{"formula": "S4SnTi", "case": "two-dimensional structure, on the lattice of ZrSnS4", "xc": "WC", "IP [eV]": 6.6}